Computed values

DFT (PBEsol) predicts that NpPd2Si2 [I4/mmm] (remark: not the ground state) has a N(E) within ~0.4 eV of E_F of 1.648 states/eV per atom, a spin polarization around the Fermi energy of 61.50 % and a highest spin moment of any atom of 3.420 μB. PET-OMat-S (machine-learned potential) gives neutral antisite Au on the Pd sublattice (Au_Pd) in Pd2Au3In3 [P31m] (supercell size: 24 atoms, reference: pure elements) an E_form of 0.82 eV. DFT (PBEsol) predicts that the (110) surface of Cu2HfSe2Te [C2/m] (7.7 Å film) has a calculated direct band gap of 1.086 eV. r2SCAN+rVV10 gives a neutral As vacancy (V_As) (site 8 of 8) in GaAl3As4 [R3m] (supercell size: 48 atoms, reference: pure elements) an E_form of 4.35 eV. r2SCAN meta-GGA gives FeCoPt2 [I4/mmm] (remark: doubtful: it includes the strain energy of another functional's geometry) an enthalpy of formation of -0.29 eV per atom. DFT (PBEsol) gives a (10-10)-oriented film of Mn2Ge (approx. thickness 14 Å, Ni instead of the outermost Mn) a calculated energy gap of 0.00 eV. PBEsol+D3(BJ) predicts that Bi4Sb2Se9 [P-1] (remark: doubtful: it includes the strain energy of another functional's geometry) has a mixing enthalpy with respect to R-3m Bi2Se3 and R-3m Sb2Se3 of 2.934 meV/atom. HSE06 hybrid DFT predicts that the (110) surface of MoRu3Si2 [P4/mmm] (8.1 Å film) has an electron work function of 4.76 eV. DFT (PBEsol) gives Sc3CoZn2 [P4/mmm] a mean atomic volume of 16.8 A^3/atom. DFT (PBEsol) gives CaAg4Zn2(101) surface [I4/mmm] (12.5-Å-thick slab) a N(E) within ~0.2 eV of E_F of 0.307 states/eV per atom. r2SCAN meta-GGA predicts that Pt-site Pd (Pd_Pt) (next to 12 Pt) in Pt7Cu [Fm-3m] (substitution level 1/28) has a N(E) within ~0.4 eV of E_F of 1.127 states/eV per atom. r2SCAN meta-GGA predicts that YAg2Al2 [Fmmm] has a mean atomic volume of 20.0 A^3/atom.